r²SCAN on HSE06 geometries predicts that a zirconium monovacancy in monoclinic ZrO$_2$ (P2$_1$/c) (charge -3, spin 1/2, about C1 symmetry, nucleus: Zr with 7 O at 2.04 to 2.29 Å, 2.06 Å from the atom with the most spin) (remark: this charge is never the stable one; the sign means little, as η is near 1) has a C$_Q$(⁹¹Zr) of 24.4 MHz.

HSE06 predicts that an antimony-for-hafnium substitution in ordered Hf$_{0.5}$Zr$_{0.5}$O$_2$ (Pc) (polar orthorhombic phase, Hf and Zr in alternate (001) planes, charge -2, spin 1/2, about C1 symmetry, nucleus: Zr with 7 O at 2.08 to 2.29 Å, 3.33 Å from the atom with the most spin) (remark: not checked against measurements; this charge is never the stable one; a lower, rearranged state exists) has a C$_Q$(⁹¹Zr) of 23.8 MHz and an electric field gradient asymmetry parameter of 0.60.